Simulation summary

With HISS, we obtain for V_O near the a-La2O3/a-HfO2 interface (z = 4.5 Å into a-La2O3 (z = 0 at interface 2), bonding neighbors: 4 La) (remark: one site in one model; shallow levels aren't counted; a lower structure may be missing) a stable defect charge at E_F − E_V = 0, with E_V that of a-La2O3 of 2 e and a charge state of lowest formation energy at the conduction band minimum of amorphous La2O3 of 0.00 e.